Calculated properties

PBEsol predicts that In1 Mn1 Y1 (C2/m, monoclinic) has a lowest q = 0 optical phonon frequency ν_opt (minus sign if imaginary) of 71.40 cm⁻¹.
HSE06 predicts that CsAlAsH (P3m1) (+2.4% biaxial strain in the (0001) plane) has an atomic volume of 25.6 Å³/atom.
r2SCAN predicts that TiNb2AlC2 (P63/mmc) (+2.25% shear strain between [1-100] and [0001]) has a mean nearest-neighbour (NN) spacing of 2.265 angstrom, a minimum first-shell distance around Nb of 2.142 angstrom and a longest center-to-vertex distance in the Nb coordination polyhedron of 2.172 angstrom.
PET-OMat-S (machine-learned potential) gives Co1 In4 (Im-3m, cubic) an atomic volume of 23.4 Å³/atom.
PBEsol gives HgInSb (C2/m) a lattice parameter along the a axis of 6.504 angstrom, a unit-cell edge length b of 5.981 angstrom, a cell parameter along the c axis of 8.147 angstrom, a calculated density of 9.374 g/cc, a mean nearest-neighbour (NN) spacing of 2.996 angstrom and a β (conventional cell) of 102.2 degrees.
r2SCAN predicts that Na2NbVS4 (P-6m2) has a VRH shear modulus G of 55.21 GPa, a Hill-averaged Young's modulus of 135.3 GPa, an elastic stiffness constant C11 of 170.9 GPa, an elastic stiffness constant C12 of 51.49 GPa and an elastic stiffness constant C13 of 35.68 GPa.
r2SCAN predicts that SrNiGa3 (I4mm) has a theoretical VBM–CBM gap of 0.00 eV.
PBEsol gives As1 O3 Sc1 (R3m, rhombohedral) an atomic volume of 14.4 Å³/atom.
r2SCAN predicts that Ge1 Mg1 Zn1 (P63/mmc, hexagonal) has a lattice parameter along the a axis of 4.150 angstrom, a cell parameter along the c axis of 7.481 angstrom, a calculated density of 4.831 g/cc and a mean nearest-neighbour (NN) spacing of 2.611 angstrom.
HSE06+D3(BJ) predicts that Re1 S1 Se1 (P3m1, trigonal) has a DOS within ~0.2 eV of EF of 0.403 states/eV per atom.
r2SCAN+SOC gives Ti3Rh6SnPb2 (Immm) a DOS within ~0.4 eV of EF of 0.543 states/eV per atom.
HSE06 gives niobium monosulfide (P-6m2, hexagonal) a DOS within ~0.2 eV of EF of 0.511 states/eV per atom and an average band velocity magnitude at EF of 7.172 10⁵ m/s.
r2SCAN+rVV10 gives Bi1 Hf4 Pt4 Sb3 (Fmm2, orthorhombic) a DOS within ~0.4 eV of EF of 0.537 states/eV per atom.
WC predicts that Ag7 Pb1 (Fm-3m, cubic) has a theoretical VBM–CBM gap of 0.00 eV.
HISS gives Ag2 Al1 Ga1 Se6 Zn2 (P1, triclinic) a conduction-band effective mass of 0.16 m₀.
PBEsol predicts that C5 Ta1 Zr4 (I4/m, tetragonal) has an elastic stiffness constant C33 of 548.9 GPa, an elastic stiffness constant C44 of 172.3 GPa, a ν (Hill average) of 0.204, a polycrystalline P-wave velocity of 7.906 km/s, a transverse elastic wave velocity in the polycrystal of 4.821 km/s and a θD from elastic constants of 686.6 K.
PBEsol predicts that CdHg2SSe2 (Imm2) has an atomic volume of 27.6 Å³/atom.
r2SCAN gives Cd3MnTe4 (R3m) (spins alternating (10-10) planes) a max. atomic spin moment ms of 4.389 μ_B and an energy relative to the FM-initialized state of -40.77 meV per Mn atom.
PET-OMat-S (machine-learned potential) predicts that Se5 Sn4 Zn1 (I4, tetragonal) has a heat of formation of -0.42 eV per atom.
MS1 predicts that Co1 Nb1 Ta2 Zr2 (C2/m, monoclinic) (uniaxially strained by +1% along [001]) has a DOS within ~0.2 eV of EF of 0.725 states/eV per atom.
AM05 gives Co1 Ge2 Os1 Y1 (I-4m2, tetragonal) a heat of formation of -0.52 eV per atom.
r2SCAN predicts that Hf3Ti3Ge2Si (P-62m) has a heat of formation of -0.79 eV per atom.
SevenNet-l3i5 (machine-learned potential) predicts that Cd4 Hg1 Se3 Te2 (Cm, monoclinic) (-1.5% biaxial strain parallel to (100)) has an atomic volume of 32.1 Å³/atom.
PBEsol gives Fe5Pt6Ni (Cmmm) an atomic volume of 13.3 Å³/atom.